r²SCAN with semicore states gives a Zn atom (bonded to 5 O at 2.01 to 2.18 Å) in amorphous multicomponent oxide with In, Ga and Zn cations in a mole ratio of 3:2:1 (sample 2, generated by quenching, no defect introduced) (remark: such values missed their lab check; a learned potential made the glass) a nuclear quadrupole coupling constant C_Q of ⁶⁷Zn of 18.2 MHz.

DFT-PBEsol predicts that polar orthorhombic (Pca21) HfO2 with Ce on 6.25% of the cation sites ((001) film at -3% biaxial strain, one quasi-random Hf30Ce2O64 cell, lowest unconstrained path found for polarization reversal in 32 formula units) (remark: not checked against measurements; the path passes a structure below both polar states) has a polarization reversal barrier of 34.3 meV per formula unit.

ωB97M-V/SMD//B3LYP-D4 with 12 explicit outer waters gives [Ni(C2H6NO)(H2O)4]+ in water (octahedral, triplet, ligand bound by 1 alcohol O and 1 amine N; ligand, in any protonation state: ethanolamine) (remark: a structure keeps a stray imaginary mode) a net IAO charge on the outer-sphere waters of 0.13 e.

CCSD(T)//ωB97X-D3(BJ) gives the gas-phase ion-pair dissociation e⁻ + MoOCl2 → MoCl2⁺ + O⁻ + e⁻ (remark: not checked against measurements; some of this molecule's thresholds have a large triples correction) a thermochemical reaction threshold ΔE(0 K) of 14.02 eV.

transition-state theory on r²SCAN+rVV10 predicts that a single P atom adsorbed on clean InP(110) (remark: this method missed its lab check on barriers) has a hopping rate per path in the easiest direction at 25 °C of 160 s⁻¹, a hopping rate per path in the easiest direction at 100 °C of 23000 s⁻¹, a hopping rate per path in the easiest direction at 250 °C of 6.6e+06 s⁻¹ and a hopping rate per path in the easiest direction at 400 °C of 1.5e+08 s⁻¹.

r²SCAN+rVV10 predicts that the reaction Cu* + I* + pyridine(g) → Cu vacancy + CuI(py)(g) (py = pyridine) at a top Cu atom (originally bonded to 3 I) on (110) CuI surface (1.52 nm² slab cell) (remark: not checked against measurements; includes a rearrangement of the surface; the vacancy's form may be peculiar to r2SCAN+rVV10) has an overall reaction energy, normalised to the number of atoms removed of 1.60 eV.

HSE06 on r²SCAN+rVV10 geometries predicts that monoclinic (P21/c) Hf0.5Zr0.5O2 with In on 12.5% of the cation sites and Nb on 12.5% of the cation sites (stress-free, one quasi-random Hf12Zr12In4Nb4O64 cell) (remark: not checked against measurements) has a top of the occupied states relative to that of the polar Pca2_1 phase, anion-aligned of 0.01 eV and a conduction band minimum relative to that of the polar Pca21 phase (aligned at the anions) of -0.17 eV.

ωB97M-V/C-PCM//B3LYP-D4 with no outer waters gives the binding of the C3H6NO2⁻ anion to [Zn(H2O)6]²⁺ yielding [Zn(C3H6NO2)(H2O)4]⁺ + 2 H2O in water (ligand, in any protonation state: β-alaninate) (remark: the same calculation in ωB97M-V/SMD missed its lab check) a common logarithm of the equilibrium binding constant at 25 °C of 16.6.